Computed values

When the (010) surface of CdTe [Pbca] (9.2 Å film) is calculated with hybrid DFT (HSE06), the mean nearest-neighbor separation is 2.785 Å, the extent of the slab's atomic coordinates along the surface normal is 7.189 Å and the minimum atomic pair distance r_min is 2.770 Å.
We ran DFT (r2SCAN) on Al3NbPd2(101) surface [P4/mmm, no. 123] (thickness t = 11.3 Å) and found that its mean nearest-neighbor separation is 2.590 Å, its extent of the slab's atomic coordinates along the surface normal is 10.38 Å and its minimum atomic pair distance r_min is 2.500 Å.
When a sheet of Mo2S3Se [Pmc21] (1 layer) is calculated with HSE06+D3, the mean nearest-neighbor separation is 2.401 Å, the vertical height h between the lowest and highest atoms is 3.252 Å, the a is 3.168 Å and the lattice parameter b is 5.481 Å.
We ran DFT-PBEsol on CdGeNa2O4(100) surface [I-4, no. 82] (thickness t = 10.3 Å) and found that its mean nearest-neighbor separation is 1.939 Å, its extent of the slab's atomic coordinates along the surface normal is 9.615 Å and its minimum atomic pair distance r_min is 1.733 Å.
We ran DFT (r2SCAN) on Ba2GaSr(110) surface [P4/mmm, no. 123] (thickness t = 11.6 Å) and found that its mean nearest-neighbor separation is 3.609 Å, its extent of the slab's atomic coordinates along the surface normal is 8.889 Å and its minimum atomic pair distance r_min is 3.398 Å.
We ran hybrid DFT (HSE06) on Hg2S3Zn(100) surface [Cmc21, no. 36] (thickness t = 12.1 Å) and found that its mean nearest-neighbor separation is 2.397 Å, its extent of the slab's atomic coordinates along the surface normal is 10.17 Å and its minimum atomic pair distance r_min is 2.335 Å.
We ran hybrid DFT (HSE06) on AgBaFS(100) surface [P4/nmm, no. 129] (thickness t = 16.8 Å) and found that its mean nearest-neighbor separation is 2.589 Å, its extent of the slab's atomic coordinates along the surface normal is 15.17 Å and its minimum atomic pair distance r_min is 2.440 Å.
We ran DFT-PBEsol on a (111)-oriented slab of CLa6Sb2 (film thickness ~12 Å, plane indexed on the ordered lattice, Sm replacing the outermost La atoms) and found that its mean nearest-neighbor separation is 2.694 Å, its vertical height h between the lowest and highest atoms is 8.525 Å and its distance from a substituted site to the nearest host atom in the film is 2.404 Å.
When C2P2TiV3(11-20) surface [P3m1, no. 156] (thickness t = 7.6 Å) is calculated with DFT (r2SCAN), the mean nearest-neighbor separation is 2.087 Å, the extent of the slab's atomic coordinates along the surface normal is 6.912 Å and the minimum atomic pair distance r_min is 1.954 Å.
We ran DFT-PBEsol on AsBiHg(11-20) surface [R3m, no. 160] (thickness t = 6.0 Å) and found that its mean nearest-neighbor separation is 2.809 Å, its extent of the slab's atomic coordinates along the surface normal is 4.829 Å and its minimum atomic pair distance r_min is 2.678 Å.
When Mn2P2Zr(100) surface [I4/mmm, no. 139] (thickness t = 7.6 Å) is calculated with DFT-PBEsol (remark: doubtful), the mean nearest-neighbor separation is 2.300 Å, the extent of the slab's atomic coordinates along the surface normal is 5.876 Å and the minimum atomic pair distance r_min is 2.152 Å.
When the (110) surface of Mg5HfAg4 [P4/mmm] (4.5 Å film) is calculated with DFT (r2SCAN), the mean nearest-neighbor separation is 2.812 Å, the extent of the slab's atomic coordinates along the surface normal is 2.929 Å and the minimum atomic pair distance r_min is 2.789 Å.
When tin monosulfide(001) surface [P4/nmm, no. 129] (thickness t = 17.2 Å) is calculated with DFT-PBEsol, the mean nearest-neighbor separation is 2.599 Å, the extent of the slab's atomic coordinates along the surface normal is 14.72 Å and the minimum atomic pair distance r_min is 2.588 Å.
When Ge2LaPt2Sc(10-10) surface [P-3m1, no. 164] (thickness t = 15.1 Å) is calculated with DFT (r2SCAN), the mean nearest-neighbor separation is 2.666 Å, the extent of the slab's atomic coordinates along the surface normal is 14.00 Å and the minimum atomic pair distance r_min is 2.438 Å.
We ran DFT (r2SCAN) on the (10-10) surface of RbVBr3 [P63/mmc] (6.3 Å film) and found that its mean nearest-neighbor separation is 2.807 Å, its extent of the slab's atomic coordinates along the surface normal is 4.166 Å and its minimum atomic pair distance r_min is 2.634 Å.
We ran DFT (r2SCAN) on Cr4Ga(110) surface [I4/m, no. 87] (thickness t = 9.0 Å) and found that its mean nearest-neighbor separation is 2.320 Å, its extent of the slab's atomic coordinates along the surface normal is 8.020 Å and its minimum atomic pair distance r_min is 2.116 Å.